| crystal | symmetry | case | method | defect formation enthalpy ΔH$_f$ [eV] |
|---|---|---|---|---|
| TiIrSi | Pnma, no. 62 | neutral Ir antisite on the Si site (Ir$_{Si}$), 24-atom cell, from the pure elements | r2SCAN+D3(BJ)-ATM | 2.33 |